We ran Boltzmann equation in r²SCAN on YIr2O6 [P-31m] and found that its ratio of coherence conductivity κc to total lattice thermal conductivity κL at 300 K (BTE with the r2SCAN functional) is 2.00 % and its mean fractional phonon linewidth ⟨Γ/ω⟩ at T = 300 K from r²SCAN is 1.0 %.
When silver aluminum telluride (AgAlTe2) [I-42d] is calculated with Boltzmann equation in r²SCAN, the ratio of coherence conductivity κc to total lattice thermal conductivity κL at 300 K (BTE with the r2SCAN functional) is 4.88 %, the ratio of maximum to minimum directional lattice thermal conductivity at 300 K from the Boltzmann transport equation with the r2SCAN functional is 1.06, the lowest directional κL at 300 K (r2SCAN, phonon BTE) is 1.57 W/mK, the mean fractional phonon linewidth at T = 300 K from r²SCAN Boltzmann transport calculations is 2.55 %, the direction-averaged lattice contribution to the thermal conductivity at 300 K from Boltzmann transport theory at the r2SCAN level is 1.64 W/mK and the r2SCAN orientationally averaged lattice thermal conductivity κ_lat for 20 nm grains at 300 K is 0.615 W/mK.